Zr3V2C5 (space group No. 166), neutral zirconium vacancy (site 1 of 2), pure-element reservoirs, 40-atom supercell / HSE (remark: doubtful: it includes the strain energy of another functional's geometry) / formation energy: 8.82 eV
SrCaAg2 (space group P4/mmm) / OFR2 / near-Fermi-level density of states (DOS, window half-width ≈ 0.2 eV): 0.795 states/eV per atom / mean Fermi velocity ⟨vF⟩: 4.826 10⁵ m/s
BaPdCu5P2 (space group No. 123), oxygen replacing phosphorus, 1-in-8 replacement / r²SCAN / a: 4.000 Å / c: 9.016 Å / mean dopant–neighbour distance over the 5 closest atoms: 2.391 Å / ΔV_atom/V_atom: -3.206 %
Sc6ZnTe2 (space group No. 189), (10-10)-oriented surface, 6.7 Å slab / HISS / near-Fermi-level density of states (DOS, window half-width ≈ 0.2 eV): 0.826 states/eV per atom
MnFe5Ni4 (space group No. 99), (110)-oriented surface, 6.9 Å slab / HSE / calculated band gap Eg: 0.00 eV
La3GaSi (space group No. 11), (010)-oriented surface, 7.3 Å slab / GGA-PBEsol / average distance from each atom to its closest neighbor: 2.805 Å / film thickness (nucleus to nucleus): 5.152 Å / minimum interatomic distance: 2.463 Å
YAu2Si2 (space group No. 139), tin replacing silicon, 1-in-10 replacement / GGA-PBEsol / substitution energy E_sub: 0.67 eV
pyrite-type SiN2, magnesium replacing silicon, 1-in-16 replacement / vdW-DF-cx / calculated largest energy gap near the Fermi level: 4.821 eV / calculated E_gap (HOMO-LUMO): 0.000 eV